DFT results

r²SCAN on r²SCAN+rVV10 geometries run on α-cristobalite SiO2(101) with 2.4 OSiMe3 and 2.4 OH per nm², S atom (in F3S; bonded to 3 F, and to C of the surface) of reacted SF4 (split into CH3F3S (with CH3 from the slab, with no bond to the surface) and F (on Si)), coverage 0.61 per nm² (remark: one of several forms of this termination; other products may be lower) finished: net Bader charge of the sulfur atom in the ground state = 1.83 e, S Bader charge (core-hole state, incl. hole charge) = 1.48 e, Bader electron gain ΔN of the adsorbate in response to core ionization (overestimates the transferred charge) = 0.52
r²SCAN on r²SCAN+rVV10 geometries run on bare In0.5Ga0.5As(110), S atom (bonded to 2 H, and to Ga of the surface) of intact adsorbed H2S, coverage 0.69 per nm² (remark: the alloy is an ordered stand-in) finished: net Bader charge of the sulfur atom in the ground state = -0.13 e, S Bader charge (core-hole state, incl. hole charge) = -0.18 e, Bader electron gain ΔN of the adsorbate in response to core ionization (overestimates the transferred charge) = 0.50